Calculated properties

Formula; Symmetry; Case; Functional; Calculated band gap E_g [eV]
Mg2PtSn; P63/mmc; -; r²SCAN-L; 0.00
Cs2PdF3Cl; Amm2; -; WC; 1.80
CuTl2PS2; I-4m2; in the CuIn2PS2 lattice; HSE06; 0.00
wulfenite (PbMoO4); I41/a; at 12 GPa; HSE06; 2.84